Calculated properties

r2SCAN predicts that Ca8Pd3Au2 (space group Cmmm) has a Bader volume averaged over Ca sites of 16.6 Å³, a Bader volume averaged over Pd sites of 40.2 Å³ and a Bader volume averaged over Au sites of 51.8 Å³.
r2SCAN+U predicts that Sr2Mn2SnO8 (space group C2/m) has a Bader volume averaged over Sr sites of 17.6 Å³, a Bader volume averaged over Mn sites of 7.0 Å³, a Bader volume averaged over Sn sites of 10.4 Å³ and a Bader volume averaged over O sites of 14.3 Å³.
r2SCAN gives La4NiIn12 (space group Im-3m) a Bader volume averaged over La sites of 24.0 Å³, a Bader volume averaged over Ni sites of 17.0 Å³ and a Bader volume averaged over In sites of 26.9 Å³.
r2SCAN gives Zr2InN MAX phase a Bader volume averaged over Zr sites of 14.9 Å³, a Bader volume averaged over In sites of 27.4 Å³ and a Bader volume averaged over N sites of 12.7 Å³.
r2SCAN predicts that orthorhombic perovskite PbRuO3 (space group Pnma) has a Bader volume averaged over Pb sites of 18.2 Å³, a Bader volume averaged over Ru sites of 10.5 Å³ and a Bader volume averaged over O sites of 11.0 Å³.
r2SCAN+rVV10 gives Ba3SiO (space group C2/m) a Bader volume averaged over Ba sites of 40.3 Å³, a Bader volume averaged over Si sites of 40.5 Å³ and a Bader volume averaged over O sites of 18.6 Å³.
r2SCAN gives La5NiAu2 (space group Pbam) a Bader volume averaged over La sites of 27.2 Å³, a Bader volume averaged over Ni sites of 26.1 Å³ and a Bader volume averaged over Au sites of 36.5 Å³.
r2SCAN+U predicts that MnPdAsO6 (space group C2/c) has a Bader volume averaged over Mn sites of 8.3 Å³, a Bader volume averaged over Pd sites of 10.5 Å³, a Bader volume averaged over As sites of 5.8 Å³ and a Bader volume averaged over O sites of 11.1 Å³.
r2SCAN gives Mg2IrGe (space group P6_3/mmc) a Bader volume averaged over Mg sites of 6.3 Å³, a Bader volume averaged over Ir sites of 35.9 Å³ and a Bader volume averaged over Ge sites of 20.6 Å³.
r2SCAN+rVV10 gives C15H14N4O6 (space group P-1) a Bader volume averaged over C sites of 9.4 Å³, a Bader volume averaged over H sites of 5.8 Å³, a Bader volume averaged over O sites of 14.9 Å³ and a Bader volume averaged over N sites of 10.2 Å³.
r2SCAN predicts that SrMg8Pd4 (space group I4/mmm) has a Bader volume averaged over Sr sites of 20.1 Å³, a Bader volume averaged over Mg sites of 9.4 Å³ and a Bader volume averaged over Pd sites of 40.0 Å³.
r2SCAN gives Rh4Pt4Sn (space group I4/mmm) a Bader volume averaged over Rh sites of 14.2 Å³, a Bader volume averaged over Pt sites of 16.3 Å³ and a Bader volume averaged over Sn sites of 13.0 Å³.
r2SCAN+U predicts that Sr2NiPdO5 (space group Cmc2_1) has a Bader volume averaged over Sr sites of 15.8 Å³, a Bader volume averaged over Ni sites of 10.8 Å³, a Bader volume averaged over Pd sites of 11.8 Å³ and a Bader volume averaged over O sites of 13.1 Å³.
r2SCAN gives TaNb14Ir (space group Cmmm) a Bader volume averaged over Ta sites of 18.1 Å³, a Bader volume averaged over Nb sites of 17.2 Å³ and a Bader volume averaged over Ir sites of 23.4 Å³.
r2SCAN+rVV10 gives C7H8KNO3 (space group P2_1/c) a Bader volume averaged over K sites of 19.0 Å³, a Bader volume averaged over C sites of 10.0 Å³, a Bader volume averaged over O sites of 17.1 Å³, a Bader volume averaged over N sites of 15.7 Å³ and a Bader volume averaged over H sites of 4.7 Å³.
r2SCAN predicts that Zn2In (space group P6_3/mmc) has a Bader volume averaged over Zn sites of 16.2 Å³ and a Bader volume averaged over In sites of 22.9 Å³.
r2SCAN predicts that CaLa5Mg6 (space group Cmmm) has a Bader volume averaged over Ca sites of 17.8 Å³, a Bader volume averaged over La sites of 33.4 Å³ and a Bader volume averaged over Mg sites of 32.4 Å³.
r2SCAN+rVV10 predicts that PbGa2UCl8 (space group P2/m) has a Bader volume averaged over Pb sites of 24.8 Å³, a Bader volume averaged over Ga sites of 24.4 Å³, a Bader volume averaged over U sites of 19.2 Å³ and a Bader volume averaged over Cl sites of 32.8 Å³.
r2SCAN+rVV10 predicts that Sr3Pd4Bi2 (space group C2/m) has a Bader volume averaged over Sr sites of 20.1 Å³, a Bader volume averaged over Pd sites of 25.5 Å³ and a Bader volume averaged over Bi sites of 33.7 Å³.
r2SCAN+rVV10 predicts that K6InTe4Cl (space group P6_3mc) has a Bader volume averaged over K sites of 23.6 Å³, a Bader volume averaged over In sites of 22.6 Å³, a Bader volume averaged over Te sites of 59.4 Å³ and a Bader volume averaged over Cl sites of 35.9 Å³.
r2SCAN predicts that Ti2NiN (space group Cmcm) has a Bader volume averaged over Ti sites of 9.6 Å³, a Bader volume averaged over Ni sites of 16.1 Å³ and a Bader volume averaged over N sites of 11.1 Å³.
r2SCAN gives LaAu7Zn5 (space group Imm2) a Bader volume averaged over La sites of 20.0 Å³, a Bader volume averaged over Au sites of 20.9 Å³ and a Bader volume averaged over Zn sites of 12.2 Å³.
r2SCAN+U gives Bi3CuO6 (space group P2_1) a Bader volume averaged over Bi sites of 18.2 Å³, a Bader volume averaged over Cu sites of 12.0 Å³ and a Bader volume averaged over O sites of 14.2 Å³.
r2SCAN gives TmAl2 (space group Fd-3m) a Bader volume averaged over Tm sites of 17.3 Å³ and a Bader volume averaged over Al sites of 20.5 Å³.